Computed values

Calculations on a nearest-neighbor As(Ge)–F(O) pair in rutile GeO2 (P4_2/mnm) (charge +1, spin 1/2, about Cs symmetry, nucleus: Ge with 6 O at 1.84 to 1.93 Å, 2.84 Å from the atom with the most spin) with HSE06 hybrid DFT (remark: this charge is never the stable one) yield a germanium-73 quadrupole coupling constant (QCC) of 20.6 MHz, an asymmetry parameter η of 0.43, a net spin within the atom's Voronoi cell of 0.005 electrons, a spin-up minus spin-down s occupation in the atom's PAW sphere of 0.004 electrons and a d contribution to the site's PAW-sphere spin magnetisation of 0.001 electrons.